Simulation summary

| Compound | Symmetry | System | Method | Remark | Strain normal to the shear plane at 35% shear strain [%] | Strain normal to the shear plane at 36.8% shear strain [%] |
|---|---|---|---|---|---|---|
| gallium nitride | P63mc, no. 186 | wurtzite phase, under pure shear stress on the (10-10) plane in the [0001] direction | DFT-r2SCAN | past the first instability in r2SCAN | -4.5 | -5.1 |